r²SCAN predicts that LaMg14Al [Amm2] has a states at the Fermi level per eV per atom of its element (La 5d) of 1.01, a states at the Fermi level per eV per atom of its element (La 4f) of 0.083 and a states at the Fermi level per eV per atom of its element (Al 3p) of 0.37.

r2SCAN+rVV10 predicts that La6Sb3Se2S [C2/m] has an absorption of a small sphere in water (400 to 700 nm) of 12 μm²/μm³ and an absorption of a small sphere in water (700 to 1350 nm) of 15 μm²/μm³.